| crystal | space group | system | method | remark | result |
|---|---|---|---|---|---|
| carbon | Fd-3m | Si–Sn defect pair (Si_C–Sn_C) | r2SCAN meta-GGA | Si_C–Sn_C(-2) may not be converged | (2−/0) CTL above the VBM 3.89 eV |
| K3AlP2 (potassium aluminum phosphide) | P-1 | interstitial H | r2SCAN+rVV10 with HSE06 band edges | further charges may be stable | (−/+) CTL above the VBM 0.54 eV; (−/+) CTL below the CBM 0.87 eV |
| Zn2Te3O8 | C2/c | substitutional N on the O site, 8f site at (0.24, 0.52, 0.46) | HSE06 hybrid DFT | - | (2+/3+) CTL above the VBM 0.80 eV; (2+/3+) CTL below the CBM 3.95 eV |
| barium zincate | P3_121 | vacancy on the Zn sublattice | r2SCAN with HSE06 band edges | further charges may be stable | (+/2+) CTL above the VBM 0.35 eV; (+/2+) CTL below the CBM 3.58 eV; (2−/−) CTL above the VBM 1.41 eV; (2−/−) CTL below the CBM 2.53 eV |
| orthorhombic magnesium germanium nitride | Pna2_1 | substitutional C on the N site, on the 4a site, fractional coordinates 0.1, 0.14, 0.41 | r2SCAN with HSE06 band edges | - | (0/+) CTL above the VBM 0.68 eV; (0/+) CTL below the CBM 3.46 eV; (−/0) CTL above the VBM 2.00 eV; (−/0) CTL below the CBM 2.14 eV |
| Sm(SeO3)Cl | Pnma | F on O's site, site 4c at 0.25 0.25 0.81 | HSE06 hybrid DFT | further charges may be stable; 4f levels left out | (0/+) CTL above the VBM 2.73 eV; (0/+) CTL below the CBM 3.31 eV; (−/0) CTL above the VBM 3.59 eV; (−/0) CTL below the CBM 2.45 eV |
| Li2KAsSe4 | I-42m | As-on-Li antisite defect | HSE06 hybrid DFT | further charges may be stable | (+/2+) CTL above the VBM 0.86 eV; (+/2+) CTL below the CBM 0.93 eV; (0/+) CTL above the VBM 1.16 eV; (0/+) CTL below the CBM 0.63 eV |
| CuScHfS4 (copper scandium hafnium sulfide) | Imma | Sc-on-Hf antisite defect | HSE06 hybrid DFT | - | (−/0) CTL above the VBM 0.01 eV; (−/0) CTL below the CBM 0.89 eV |
| Bi2Si3O9 | P6_3/m | interstitial Si | r2SCAN with HSE06 band edges | - | (3−/2−) CTL above the VBM 4.83 eV; (3−/2−) CTL below the CBM 0.25 eV |
| CaF2 | Fm-3m | vacancy of Ca next to interstitial H | PBE0 | v_Ca–H_i(-3) may not be converged | (3−/−) CTL above the VBM 7.90 eV |
| alpha-quartz SiO2 | P3221 | C on O's site next to interstitial H | HSE06 hybrid DFT | the host may rearrange around C_O–H_i(-3); C_O–H_i(-3) may not be converged; at or just beyond a band edge in HSE06 | (3−/−) CTL above the VBM 8.12 eV; (3−/−) CTL below the CBM -0.34 eV |
| SrBa2SeO6 | Fm-3m | interstitial H | DD-RSH-CAM | - | (−/+) CTL above the VBM 4.35 eV; (−/+) CTL below the CBM 1.90 eV |
| AuAlTe2 (gold aluminum telluride) | P4_2/m | substitutional I on the Te site | r2SCAN+rVV10 with HSE06 band edges | - | (−/+) CTL above the VBM 1.40 eV; (−/+) CTL below the CBM 1.02 eV |
| CsHoCdTe3 | Cmcm | Zr on Ho's site | HSE06 hybrid DFT | 4f levels left out | (0/+) CTL above the VBM 1.14 eV; (0/+) CTL below the CBM 1.06 eV; (−/0) CTL above the VBM 2.01 eV; (−/0) CTL below the CBM 0.19 eV |
| Sr6CaZrB6O18 | R-3 | vacancy on the Zr sublattice | HSE06 hybrid DFT | - | (4−/3−) CTL above the VBM 1.89 eV; (4−/3−) CTL below the CBM 4.19 eV |
| Nb-Ni-Ru-Sn compound Nb2NiRuSn2 | I-42d | substitutional B on the Sn site | HSE06 hybrid DFT | - | (−/+) CTL above the VBM 0.12 eV; (−/+) CTL below the CBM 0.45 eV |
| BaHgSe2 (barium mercury selenide) | Pmc2_1 | substitutional La on the Ba site, on the 2a site, fractional coordinates 0, 0.1, 0 | DD-RSH-CAM | further charges may be stable | (0/+) CTL above the VBM 1.88 eV; (0/+) CTL below the CBM 0.02 eV |
| BeAg2GeSe4 | I-4 | substitutional N on the Se site | r2SCAN with HSE06 band edges | - | (−/0) CTL above the VBM 0.06 eV; (−/0) CTL below the CBM 1.64 eV |
| BaZnSnS4 (barium zinc tin sulfide) | Fdd2 | vacancy on the Sn sublattice, Wyckoff position 16b at (0.07, 0.38, 0.29) | HSE06 hybrid DFT | further charges may be stable | (0/2+) CTL above the VBM 1.20 eV; (0/2+) CTL below the CBM 2.22 eV; (2−/0) CTL above the VBM 2.53 eV; (2−/0) CTL below the CBM 0.89 eV; (4−/2−) CTL above the VBM 3.12 eV; (4−/2−) CTL below the CBM 0.29 eV |
| GaCdSbSe | R3m | substitutional Si on the Ga site | r2SCAN+rVV10 with HSE06 band edges | - | (0/+) CTL above the VBM 0.96 eV; (0/+) CTL below the CBM 0.01 eV |
| cubic Y2O3 | Ia-3 | Ge on Y's site next to interstitial H | PBE0 | - | (0/2+) CTL above the VBM 3.61 eV; (2−/0) CTL above the VBM 4.51 eV |
| calcium orthogermanate | Pnma | Ge-on-Ca antisite defect, on the 4a site, fractional coordinates 0, 0, 0 | r2SCAN with HSE06 band edges | further charges may be stable | (0/2+) CTL above the VBM 3.16 eV; (0/2+) CTL below the CBM 2.30 eV |
| AlTaO4 | C2/m | Ta vacancy | HSE06 hybrid DFT | - | (2−/−) CTL above the VBM 2.82 eV; (2−/−) CTL below the CBM 2.92 eV |
| orthorhombic calcium hydride | - | vacancy on the Ca sublattice | r2SCAN with HSE06 band edges | - | (0/2+) CTL above the VBM 1.64 eV; (0/2+) CTL below the CBM 2.42 eV; (2−/0) CTL above the VBM 2.31 eV; (2−/0) CTL below the CBM 1.74 eV |
| monoclinic zirconia | - | Cl–vacancy defect pair (Cl_O–V_O) | HSE06 hybrid DFT | - | (−/0) CTL above the VBM 5.00 eV; (−/0) CTL below the CBM 0.21 eV; (2−/−) CTL above the VBM 5.14 eV; (2−/−) CTL below the CBM 0.07 eV |
| tritin tetroxide | P2_1/c | interstitial H | r2SCAN+rVV10 with HSE06 band edges | - | (−/+) CTL above the VBM 2.01 eV; (−/+) CTL below the CBM 0.47 eV |
| La4Si2O7S3 | I4_1/amd | S-on-O antisite defect, on the 8e position, fractional coordinates 0, 0.25, 0.14 | r2SCAN with HSE06 band edges | - | (2−/0) CTL above the VBM 3.63 eV; (2−/0) CTL below the CBM 0.11 eV |
| SrGeTeO6 | P312 | Al on Ge's site | DD-RSH-CAM | further charges may be stable | (−/0) CTL above the VBM 2.83 eV; (−/0) CTL below the CBM 4.35 eV |
| Li4SeO5 | C2/c | substitutional C on the O site, 8f site at (0.09, 0.18, 0.93) | r2SCAN with HSE06 band edges | further charges may be stable | (+/2+) CTL above the VBM 0.99 eV; (+/2+) CTL below the CBM 3.81 eV; (0/+) CTL above the VBM 2.72 eV; (0/+) CTL below the CBM 2.09 eV |
| cassiterite (tin dioxide) | - | Al–In defect pair (Al_Sn–In_Sn) | PBE0 | Al_Sn–In_Sn(+2) can rearrange into a lower defect; the host may rearrange around Al_Sn–In_Sn(+2); the host may rearrange around Al_Sn–In_Sn(+1) | (+/2+) CTL above the VBM 0.42 eV |
| AgLa3SiSe7 | P6_3 | Se-on-Si antisite defect | r2SCAN with HSE06 band edges | - | (2−/−) CTL above the VBM 1.58 eV; (2−/−) CTL below the CBM 0.78 eV |
| 4H-SiC | P63mc | S on C's site next to interstitial O | HSE06 hybrid DFT | at or just beyond a band edge in HSE06 | (−/0) CTL above the VBM 3.21 eV; (−/0) CTL below the CBM -0.07 eV |